Cs2Rb2BeAs2 (R-3m) was studied in r2SCAN+rVV10, where its ΔH$_f$ equals -0.55 eV per atom.